1. Li2AlGaI8 [C2], +0.75% uniaxial strain along [001]: DFT (r2SCAN) (remark: without LO-TO splitting) top zone-centre optical mode 339 cm-1
2. ScSr2O3Cl [P4/nmm, no. 129], -3% axial strain in the [110] direction: DFT (PBEsol) calculated smallest valence-to-conduction band gap at the same k-point 4.016 eV
3. SnZn2AuCa [I4mm, no. 107]: hybrid DFT (HSE06) lowest Γ-point phonon frequency excluding acoustic modes (imaginary reported as negative) 55.28 cm-1
4. Pt3Se2 [R32, no. 155]: LAK average DOS within approximately ±0.2 eV of the Fermi level 0.367 states/eV per atom
5. PbNbO3 [Pm-3m]: DFT-LDA lowest Γ-point phonon frequency excluding acoustic modes (imaginary reported as negative) 62.93 cm-1
6. Al3Ga4P4As3 [R3m, no. 160]: TASK calculated band gap Eg 2.17 eV
7. Al2InScO6 [P-3m1, no. 164]: hybrid DFT (HSE06) lattice parameter along the a axis 3.238 Å, lattice parameter c 11.67 Å, volumetric mass density 4.852 g/cm3, mean NN distance 1.922 Å, d_min(Al–first shell) 1.857 Å, longest Al bond length in the first coordination shell 1.882 Å
8. Sc4Ga3N7 [R-3m]: DFT (PBEsol) Debye temperature from elastic constants 752.1 K
9. Rb3Ag2I5 [Immm]: DFT (r2SCAN) lowest Γ-point phonon frequency excluding acoustic modes (imaginary reported as negative) 10.81 cm-1, average high-frequency dielectric constant 3.607, polarization-averaged long-wavelength refractive index 1.899
10. purple plague (gold dialuminide) [Fm-3m, no. 225]: DFT (PBEsol) (remark: without LO-TO splitting) top zone-centre optical mode 267 cm-1
11. Sn2P2Te5 [P-3m1, no. 164]: rVV10 average volume per atom 29.8 Å3/atom
12. zinc silicon diarsenide [R3m, no. 160], pressurized to 1.5 GPa: DFT (r2SCAN) average DOS within approximately ±0.2 eV of the Fermi level 0.098 states/eV per atom
13. ordered ZnS0.25Se0.75 [P3m1, no. 156], under biaxial strain of -1% in the (0001) plane: r2SCAN+SOC average volume per atom 21.6 Å3/atom
14. Au3Ti2Mg [P4/mmm, no. 123]: DFT (r2SCAN) lattice parameter along the a axis 3.027 Å, lattice parameter c 11.23 Å, volumetric mass density 11.48 g/cm3, mean NN distance 2.832 Å
15. SrNi2Zn3 [P6/mmm]: WC calculated band gap Eg 0.00 eV
16. ordered In0.8Al0.2P0.2As0.8 [R3m, no. 160]: PET-OMat-S (machine-learned potential) elastic stiffness coefficient c44 25.59 GPa, VRH Poisson's ratio 0.272, HV (empirical estimate) 4.320 GPa, longitudinal wave velocity of the polycrystalline aggregate 4.316 km s⁻¹, aggregate shear-wave velocity VS 2.417 km s⁻¹, Debye temperature from elastic constants 264.7 K